formula & system & theory & remark & result \\
\hline
hydroxylated wurtzite ZnO(0001), with 5.6 bridging OH per nm² & O atom (in C2H5O3Zn; bonded to 2 O) of the adsorbed product of the step O-ZnEt* + O3 → O-Zn(OOOEt)* (earlier: ZnEt2 binds at O-H and loses Et as C2H6), coverage 0.92 per nm² & PBEsol ΔSCF on r²SCAN+rVV10 geometries & not checked against measurements; the slab has an unscreened polarization field; the product may have lower forms; less sure, as electrons probably drifted into a level that the hole pulls down & core-level O 1s binding-energy shift (relative to O bonded to 2 O in gaseous O3) -9.92 eV \\
amorphous mixed oxide of indium, gallium and zinc in the atomic proportions 3:1:2 & Zn atom (neighbours O at 1.92, 1.97, 2.00 and 2.05 Å; H at 1.73 Å; nearest metal In at 2.93 Å; 1.73 Å from the defect) at interstitial H (charge 0; as H on metal; nearest metals Zn at 1.7 Å, In at 1.9 Å, In at 2.8 Å, Zn at 2.9 Å and Zn at 3.0 Å) & LAK on r²SCAN geometries & a learned potential made the glass; the structure isn't a minimum in HSE06; the isotropic part lacks core polarization; this form is never the stable one in HSE06 & contact hyperfine coupling to the Zn-67 nucleus -48.4 MHz; smallest-magnitude principal value of the ⁶⁷Zn hyperfine tensor -30.0 MHz; ⁶⁷Zn hyperfine tensor eigenvalue of second-largest magnitude -51.4 MHz; largest-magnitude ⁶⁷Zn A-tensor principal component -63.9 MHz \\